{"formula": "a-HfO2 with OH coverage of 6.7 nm⁻²", "case": "O atom (in a molecule with no bond to the surface; bonded to C; one of 6 alike) of intact adsorbed Mo(CO)6, adsorption density 0.84 nm⁻²", "xc": "r2SCAN ΔSCF on r2SCAN+rVV10 geometries", "remark": "not checked against measurements; one small patch, and a learned potential made the glass", "core-level O 1s binding-energy shift relative to O bonded to C in gaseous hexacarbonylmolybdenum [eV]": -1.00, "initial-state part of the O 1s shift (relative to O bonded to C in gaseous hexacarbonylmolybdenum) [eV]": 0.04, "final-state (screening) part of the O 1s shift (relative to O bonded to C in gaseous hexacarbonylmolybdenum) [eV]": -1.04}
{"formula": "HfZrO4", "sg": "Pc", "case": "La on Zr's site next to Ti on Hf's site, polar orthorhombic phase, Hf and Zr in alternate (001) planes, charge -1, atom: O with 2 Hf at 2.10 to 2.23 Å, 1 Zr at 2.17 Å and 1 La at 2.44 Å, 2.4 Å from the defect", "xc": "r2SCAN ΔSCF", "remark": "such values missed their lab check", "oxygen 1s core-electron binding energy minus its value at the same site in the defect-free lattice [eV]": -0.46, "O 1s XPS chemical shift vs. the mean of all oxygen sites in the defect-free crystal [eV]": -0.24, "O 1s BE shift due to initial-state effects, relative to the same lattice site in the pristine bulk [eV]": -0.44, "core-hole screening component of the oxygen 1s XPS chemical shift vs. the same crystallographic site in the defect-free crystal [eV]": -0.02}
{"formula": "SiO2/Si0.75Ge0.25(110) strained to Si", "case": "O atom (bonded to 1 B at 1.36 Å and 1 Si at 1.63 Å with an angle of 141°; bonded to the added B; 1.7 Å into the amorphous SiO2 from the interface) at a Si dangling bond (backed by two O and one Si) with B in place of the Si (charge 0; 1.1 Å into the amorphous SiO2 from the interface) in a stack", "xc": "r2SCAN ΔSCF on HSE06 geometries", "remark": "atoms' shifts narrowly missed their lab check; one small model of the interface", "O 1s binding energy shift relative to the average inside the defect-free amorphous SiO2 [eV]": -0.38}
{"formula": "amorphous In-Ga oxide (In:Ga = 2:1)", "case": "O atom (neighbours Ga at 1.86 Å (which has 4 O), In at 2.10 Å (5 O), In at 2.14 Å (6 O)), defect-free, quenched sample 8", "xc": "LAK ΔSCF on r2SCAN geometries", "remark": "not checked against measurements; a learned potential made the glass", "XPS chemical shift ΔE_b of the O 1s level relative to its mean in the defect-free film [eV]": -0.12}
{"formula": "amorphous Ga-Zn mixed oxide with a molar Ga-to-Zn ratio of 1:5", "case": "O atom (of a hydroxyl; neighbours Zn at 1.97 Å (which has 4 O), Zn at 1.98 Å (4 O), Zn at 2.46 Å (5 O); H at 0.971 Å; 0.97 Å from the defect) at interstitial H (charge +1; as a hydroxyl; nearest metals Zn at 2.3 Å, Zn at 2.3 Å, Zn at 2.5 Å, Zn at 2.6 Å and Zn at 2.6 Å)", "xc": "LAK ΔSCF on r2SCAN geometries", "remark": "a learned potential made the glass; without the cell's charged background, about 0.2 eV higher per unit of positive charge", "XPS chemical shift ΔE_b of the O 1s level relative to its mean in the defect-free film [eV]": 1.28}
{"formula": "amorphous In-Zn mixed oxide with a molar In-to-Zn ratio of 2:1", "case": "O atom (of those within 4 Å) whose 1s level changes most at an O vacancy (charge +2)", "xc": "r2SCAN ΔSCF", "remark": "not checked against measurements; a learned potential made the glass; without the cell's charged background, about 0.2 eV higher per unit of positive charge; some sites aren't minima in HSE06; some sites include a lasting rearrangement of the glass", "ΔE_B(O 1s) relative to the O average in the defect-free film (mean of 35 sites) [eV]": 0.23, "O 1s core-level binding energy shift relative to the O average in the defect-free film (minimum over 35 sites) [eV]": -0.95, "O 1s BE shift vs. the defect-free film's O mean (highest of 35 sites) [eV]": 1.03, "ΔBE(O 1s) vs. the defect-free film's O mean, avg. of the 4 sites bonded to 2 In + 1 Zn [eV]": 0.00, "ΔBE(O 1s) vs. the defect-free film's O mean, avg. of the 3 sites bonded to 2 In + 2 Zn [eV]": 0.10, "O 1s BE shift vs. the defect-free film's O mean (average of the 4 sites with 3 In as bonded neighbors) [eV]": 0.17}
{"formula": "amorphous Ga-Zn mixed oxide with a molar Ga-to-Zn ratio of 1:1", "case": "O atom (neighbours Ga at 1.91 Å (which has 4 O), Zn at 2.01 Å (5 O), Zn at 2.03 Å (4 O), Zn at 2.09 Å (4 O); 3.14 Å from the defect) at an O vacancy holding two H (charge 0; as two H on metals; the missing O was bonded to 2 Ga and 1 Zn; nearest metals Ga at 1.7 Å, Ga at 2.9 Å, Ga at 3.1 Å, Zn at 3.6 Å and Ga at 3.7 Å)", "xc": "HSE06 ΔSCF on r2SCAN geometries", "remark": "not checked against measurements; a learned potential made the glass; includes a lasting rearrangement of the glass", "XPS chemical shift ΔE_b of the O 1s level relative to its mean in the defect-free film [eV]": 0.57}
{"formula": "In-Ga-Zn oxide (amorphous, 1:1:4 metal atomic ratio)", "case": "O atom (neighbours Ga at 1.82 Å (which has 4 O), Zn at 1.90 Å (3 O), Zn at 1.95 Å (4 O); 3.13 Å from the defect) at an O vacancy (charge 0; the missing O was bonded to 3 Zn; nearest metals Zn at 1.6 Å, Zn at 1.7 Å, Zn at 2.1 Å, Zn at 3.0 Å and Zn at 3.0 Å)", "xc": "r2SCAN ΔSCF", "remark": "not checked against measurements; a learned potential made the glass", "XPS chemical shift ΔE_b of the O 1s level relative to its mean in the defect-free film [eV]": -0.15}
{"formula": "amorphous In-Zn mixed oxide with a molar In-to-Zn ratio of 1:2", "case": "O atom (neighbours Zn at 2.02 Å (which has 4 O), In at 2.12 Å (5 O), Zn at 2.16 Å (5 O), In at 2.19 Å (4 O); 2.85 Å from the defect) at an O vacancy (charge 0; the missing O was bonded to 2 In and 1 Zn; nearest metals Zn at 1.6 Å, In at 1.7 Å, In at 1.8 Å, In at 3.3 Å and Zn at 3.6 Å)", "xc": "r2SCAN ΔSCF", "remark": "not checked against measurements; a learned potential made the glass", "XPS chemical shift ΔE_b of the O 1s level relative to its mean in the defect-free film [eV]": 0.27}
{"formula": "rhombohedral LaAlO3", "case": "oxygen divacancy (V(O)–V(O)), charge +2, atom: O with 2 Al at 1.83 to 1.93 Å and 4 La at 2.60 to 2.84 Å, 2.6 Å from the defect", "xc": "HSE06 ΔSCF on r2SCAN geometries", "remark": "such values missed their lab check", "O 1s core-level shift (CLS) referenced to the ideal bulk crystal [eV]": 0.41}
{"formula": "α-cristobalite SiO2(101) slab with single (Q3) silanols at a coverage of 4.9 nm⁻²", "case": "O atom (in Cl2H2O2V; bonded to H and V; accepting an H bond from O; one of 2 alike) of the adsorbed product of the step O-VOCl2* + H2O → O-VCl2(OH)2* (earlier: VOCl3 binds at O-H and loses Cl as HCl), adsorption density 0.61 nm⁻²", "xc": "HSE06 ΔSCF on r2SCAN+rVV10 geometries", "remark": "not checked against measurements; the product may have lower forms", "O 1s BE shift (reference: O attached to V in VOCl3 vapor) [eV]": -1.08}
{"formula": "HfO2/SiO2 on Si(001)", "case": "O atom (bonded to 3 Hf at 1.99 to 2.68 Å; 2.5 Å from the defect's centre; 3.3 Å into the amorphous HfO2 from the SiO2/HfO2 interface nearest the channel's upper face) at an O vacancy (charge 0; 1.6 Å into the amorphous HfO2 from the SiO2/HfO2 interface nearest the channel's upper face) in a stack", "xc": "PBEsol ΔSCF on HSE06 geometries", "remark": "atoms' shifts narrowly missed their lab check; one small model of the interface; atoms move off their sites; the defect has rebonded away from its first site; a final state kept from drawing electrons into an empty level; includes this model's interface dipole", "O 1s core-level shift relative to the mean binding energy inside the defect-free amorphous SiO2 on the channel's upper face [eV]": -2.42, "initial-state contribution to the O 1s core-level shift, referenced to the mean line in the defect-free amorphous SiO2 on the channel's upper face [eV]": -0.93, "final-state effect on the O 1s core-level shift relative to the mean O 1s line of pristine amorphous SiO2 on the channel's upper face [eV]": -1.49}
{"formula": "hexagonal La2O3", "case": "aluminum-strontium pair (Al(La)–Sr(La)), charge -1, atom: O with 1 Al at 1.79 Å, 2 La at 2.49 to 2.50 Å and 1 Sr at 2.79 Å, 1.8 Å from the defect", "xc": "PBEsol ΔSCF on r2SCAN geometries", "remark": "such values missed their lab check", "oxygen 1s core-electron binding energy minus its value at the same site in the defect-free lattice [eV]": 0.12, "O 1s XPS chemical shift vs. the mean of all oxygen sites in the defect-free crystal [eV]": 0.25}
{"formula": "HfSiO4", "sg": "I41/amd", "case": "P on Si's site next to Si on Hf's site, charge -1, atom: O with 1 P at 1.50 Å and 1 Hf at 2.19 Å, 1.5 Å from the defect", "xc": "PBEsol ΔSCF on r2SCAN geometries", "remark": "such values missed their lab check", "O 1s core-level shift (CLS) referenced to the ideal bulk crystal [eV]": -0.20}
{"formula": "amorphous Ga-Zn mixed oxide with a molar Ga-to-Zn ratio of 5:1", "case": "O atom (neighbours Ga at 1.89 Å (which has 4 O), Ga at 1.92 Å (5 O), Zn at 1.92 Å (4 O); H at 2.25 Å; 2.25 Å from the defect) at interstitial H (charge -1; as H on metal; nearest metals Ga at 1.6 Å, Ga at 1.7 Å, Ga at 2.8 Å, Ga at 3.0 Å and Ga at 3.1 Å)", "xc": "HSE06 ΔSCF on r2SCAN geometries", "remark": "not checked against measurements; a learned potential made the glass; usually not the lowest form at this charge; without the cell's charged background, about 0.2 eV higher per unit of positive charge", "XPS chemical shift ΔE_b of the O 1s level relative to its mean in the defect-free film [eV]": -0.95}
{"formula": "amorphous In-Ga oxide (In:Ga = 1:2)", "case": "O atom (neighbours Ga at 1.87 Å (which has 5 O), In at 2.15 Å (6 O), Ga at 2.17 Å (5 O), In at 2.23 Å (5 O); 2.48 Å from the defect) at interstitial H (charge -1; as H on metal; nearest metals In at 1.8 Å, In at 2.0 Å, Ga at 2.7 Å, Ga at 2.9 Å and Ga at 3.0 Å)", "xc": "r2SCAN ΔSCF", "remark": "not checked against measurements; a learned potential made the glass; usually not the lowest form at this charge; without the cell's charged background, about 0.2 eV higher per unit of positive charge", "XPS chemical shift ΔE_b of the O 1s level relative to its mean in the defect-free film [eV]": -0.98}
{"formula": "In-Ga-Zn oxide (amorphous, 3:1:1 metal atomic ratio)", "case": "O atom (of a hydroxyl; neighbours In at 2.27 Å (which has 5 O), In at 2.28 Å (5 O), In at 2.29 Å (6 O); H at 0.967 Å; 0.97 Å from the defect) at interstitial H (charge +1; as a hydroxyl; nearest metals In at 2.5 Å, Ga at 2.6 Å, In at 2.7 Å, In at 2.7 Å and In at 2.7 Å)", "xc": "r2SCAN ΔSCF", "remark": "a learned potential made the glass; without the cell's charged background, about 0.2 eV higher per unit of positive charge", "XPS chemical shift ΔE_b of the O 1s level relative to its mean in the defect-free film [eV]": 1.82}
{"formula": "amorphous Ga-Zn mixed oxide with a molar Ga-to-Zn ratio of 1:2", "case": "O atom (of a hydroxyl; neighbours Ga at 1.94 Å (which has 5 O), Ga at 2.03 Å (6 O), Zn at 2.10 Å (4 O); H at 0.973 Å; 0.97 Å from the defect) at interstitial H (charge +1; as a hydroxyl; nearest metals Ga at 2.5 Å, Zn at 2.6 Å, Zn at 2.7 Å, Ga at 2.8 Å and Zn at 3.0 Å)", "xc": "LAK ΔSCF on r2SCAN geometries", "remark": "a learned potential made the glass; includes a lasting rearrangement of the glass; without the cell's charged background, about 0.2 eV higher per unit of positive charge", "XPS chemical shift ΔE_b of the O 1s level relative to its mean in the defect-free film [eV]": 1.82}
{"formula": "amorphous Al2O3 on an amorphous InGaZn4O7 substrate", "case": "O atom (bonded to 3 Al at 1.77 to 1.79 Å; 1.7 Å from the defect's centre; 3.7 Å into the amorphous Al2O3 from the interface) at an O vacancy with added H (charge +3; 3.7 Å into the amorphous Al2O3 from the interface) in a stack", "xc": "HSE06 ΔSCF", "remark": "atoms' shifts narrowly missed their lab check; one small model of the interface; includes a wider rearrangement of the stack; atoms move off their sites; the passivant doesn't stay bonded at the defect; a lower structure may be missing", "O 1s chemical shift relative to the same atom in the absence of the defect [eV]": 1.45}
{"formula": "amorphous Al2O3 on amorphous SiO2", "case": "O atom (bonded to 1 Si at 1.68 Å and 2 Al at 1.89 to 1.91 Å; 2.6 Å from the defect's centre; 0.2 Å into the amorphous SiO2 from the interface) at an O vacancy with added H (charge +1; 1.1 Å into the amorphous Al2O3 from the interface) in a stack", "xc": "r2SCAN ΔSCF on HSE06 geometries", "remark": "atoms' shifts narrowly missed their lab check; one small model of the interface", "O 1s chemical shift relative to the same atom in the absence of the defect [eV]": 1.00}
{"formula": "amorphous SiO2 on an amorphous InGaZnO4 substrate", "case": "O atom (bonded to 2 Si at 1.60 to 1.63 Å with an angle of 158°; 4.6 Å from the defect's centre; 1.3 Å into the amorphous SiO2 from the interface) at an O vacancy with added F (charge +1; 5.7 Å into the amorphous SiO2 from the interface) in a stack", "xc": "HSE06 ΔSCF", "remark": "atoms' shifts narrowly missed their lab check; one small model of the interface; includes this model's interface dipole", "O 1s binding energy shift relative to the average inside the defect-free amorphous InGaZnO4 [eV]": 1.61}
{"formula": "TaN(001)/amorphous Al2O3/TaN(001)", "case": "O atom (bonded to 3 Al at 1.81 to 1.99 Å and 1 Ta at 2.19 Å; 2.0 Å into the amorphous Al2O3 from the electrode's outer plane) in a stack", "xc": "r2SCAN ΔSCF", "remark": "atoms' shifts narrowly missed their lab check; one small model of the interface; the stack has a lower, rebuilt form; the shift's zero is unsure by a few tenths of an eV", "O 1s core-level shift with respect to the mean binding energy in a-Al2O3 3–5.5 Å from the metal [eV]": -0.41}
{"formula": "HfO2/Si(001)", "case": "O atom (bonded to 3 Hf at 2.05 to 2.28 Å; 4.0 Å from the defect's centre; 2.8 Å into the amorphous HfO2 from the interface) at an O vacancy with added 2 H (charge 0; at the interface) in a stack", "xc": "HSE06 ΔSCF", "remark": "atoms' shifts narrowly missed their lab check; one small model of the interface", "O 1s binding energy shift relative to the average inside the defect-free amorphous HfO2 [eV]": -0.63}
{"formula": "sapphire (Al2O3)", "case": "gallium-lanthanum pair (Ga(Al)–La(Al)), charge 0, atom: O with 2 Al at 1.84 to 1.94 Å, 1 Ga at 1.88 Å and 1 La at 2.46 Å, 1.9 Å from the defect", "xc": "r2SCAN ΔSCF", "remark": "such values missed their lab check", "O 1s core-level shift (CLS) referenced to the ideal bulk crystal [eV]": -0.54, "initial-state O 1s binding-energy shift with respect to the pristine crystal [eV]": -0.19, "final-state relaxation contribution to the O 1s BE shift from the perfect-lattice value [eV]": -0.35}
{"formula": "In-Ga-Zn oxide (amorphous, 3:2:1 metal atomic ratio)", "case": "O atom (neighbours Ga at 1.81 Å (which has 4 O), In at 2.11 Å (5 O), In at 2.16 Å (6 O)), defect-free quenched configuration #3", "xc": "r2SCAN ΔSCF", "remark": "not checked against measurements; a learned potential made the glass", "XPS chemical shift ΔE_b of the O 1s level relative to its mean in the defect-free film [eV]": -0.08}
{"formula": "amorphous HfO2 on an amorphous In3GaZn2O8 substrate", "case": "O atom (bonded to 3 Hf at 2.00 to 2.21 Å; 0.3 Å from the defect's centre; 4.3 Å into the amorphous HfO2 from the interface) at an O vacancy (charge +2; 4.4 Å into the amorphous HfO2 from the interface) in a stack", "xc": "r2SCAN ΔSCF on HSE06 geometries", "remark": "atoms' shifts narrowly missed their lab check; one small model of the interface; includes a wider rearrangement of the stack; atoms move off their sites; the defect has rebonded away from its first site", "O 1s binding energy shift relative to the average inside the defect-free amorphous HfO2 [eV]": 0.51}
{"formula": "amorphous In-Ga oxide (In:Ga = 1:1)", "case": "O atom (neighbours Ga at 1.83 Å (which has 4 O), Ga at 1.88 Å (4 O), In at 2.18 Å (6 O); 2.45 Å from the defect) at interstitial H (charge -1; as H on metal; nearest metals Ga at 1.5 Å, Ga at 2.6 Å, Ga at 2.9 Å, In at 2.9 Å and Ga at 3.0 Å)", "xc": "HSE06 ΔSCF on r2SCAN geometries", "remark": "not checked against measurements; a learned potential made the glass; usually not the lowest form at this charge; includes a lasting rearrangement of the glass; without the cell's charged background, about 0.2 eV higher per unit of positive charge", "XPS chemical shift ΔE_b of the O 1s level relative to its mean in the defect-free film [eV]": -0.40}
{"formula": "amorphous HfO2 on an amorphous InGaZnO4 substrate", "case": "O atom (bonded to 1 H at 0.97 Å and 2 Hf at 2.23 to 2.25 Å; bonded to the added H; at the interface) at interstitial H (charge +1; 0.4 Å into the amorphous HfO2 from the interface) in a stack", "xc": "PBEsol ΔSCF on HSE06 geometries", "remark": "atoms' shifts narrowly missed their lab check; one small model of the interface; includes a wider rearrangement of the stack", "core-level O 1s binding-energy shift (relative to the mean line inside the atom's own layer without the defect) [eV]": 1.42, "initial-state part of the O 1s shift (relative to the mean line inside the atom's own layer without the defect) [eV]": 0.81, "final-state (screening) part of the O 1s shift (relative to the mean line inside the atom's own layer without the defect) [eV]": 0.61}
{"formula": "Si4O5N2 on Si(001)", "case": "O atom (bonded to 2 Si at 1.64 to 1.70 Å with an angle of 152°; 2.5 Å from the defect's centre; 2.7 Å into the amorphous Si4O5N2 from the interface) at an O vacancy with added F (charge +1; 0.3 Å into the amorphous Si4O5N2 from the interface) in a stack", "xc": "HSE06 ΔSCF", "remark": "atoms' shifts narrowly missed their lab check; one small model of the interface", "O 1s binding energy shift relative to the average inside the defect-free amorphous Si4O5N2 [eV]": 1.13}
{"formula": "beta-Ga2O3", "sg": "C2/m", "case": "Zn on Ga's site next to Zr on Ga's site, charge 0, on the Ga site with 6 O at 1.94 to 2.07 Å, atom: O with 1 Ga at 1.83 Å, 1 Zr at 1.97 Å and 1 Zn at 2.09 Å, 2.0 Å from the defect", "xc": "PBEsol ΔSCF on r2SCAN geometries", "remark": "such values missed their lab check", "oxygen 1s core-electron binding energy minus its value at the same site in the defect-free lattice [eV]": -0.07, "O 1s XPS chemical shift vs. the mean of all oxygen sites in the defect-free crystal [eV]": -0.29}
{"formula": "HfO2/SiO2 bilayer on (001)-oriented Si0.75Ge0.25 epitaxially strained to the Si lattice", "case": "O atom (bonded to 2 Si at 1.64 Å with an angle of 138°; 2.5 Å from the defect's centre; 0.1 Å into the Si0.75Ge0.25 from the Si0.75Ge0.25/SiO2 interface at the channel's lower face) at interstitial H (charge 0; spin moment 1 μB; 1.4 Å into the amorphous SiO2 from the Si0.75Ge0.25/SiO2 interface at the channel's lower face) in a stack", "xc": "HSE06 ΔSCF", "remark": "atoms' shifts narrowly missed their lab check; one small model of the interface; the alloy is an ordered stand-in; the mean of any spin-split line; includes this model's interface dipole", "O 1s core-level shift relative to the mean binding energy inside the defect-free amorphous SiO2 on the channel's upper face [eV]": -1.14}
{"formula": "amorphous Ga-Zn mixed oxide with a molar Ga-to-Zn ratio of 2:1", "case": "O atom (neighbours Ga at 1.79 Å (which has 4 O), Ga at 1.88 Å (4 O), Ga at 1.98 Å (3 O); 3.05 Å from the defect) at an O vacancy holding one H (charge -1; as H on metal; the missing O was bonded to 3 Ga; nearest metals Ga at 1.5 Å, Ga at 1.7 Å, Ga at 2.1 Å, Zn at 3.6 Å and Ga at 3.6 Å)", "xc": "LAK ΔSCF on r2SCAN geometries", "remark": "not checked against measurements; a learned potential made the glass; metals trap two of the electrons; without the cell's charged background, about 0.2 eV higher per unit of positive charge", "XPS chemical shift ΔE_b of the O 1s level relative to its mean in the defect-free film [eV]": -0.16}